First-principles data

CoPt in No. 160, Ni incorporated on the Co sublattice (Ni_{Co}) (site 3 of 4), 25% Ni | r2SCAN meta-GGA | density of states within about 0.4 eV of the Fermi level 0.973 states/eV per atom | spin polarisation near the Fermi level -51.93 % | net spin moment of the cell 7.62 μB | largest spin moment on one atom 2.087 μB
Nb₂Mo(001) in No. 139, 14.6 Å film | r2SCAN meta-GGA | mean distance to the nearest neighbour 2.748 Å | distance between the film's outermost nuclei 12.84 Å | shortest distance between two atoms 2.706 Å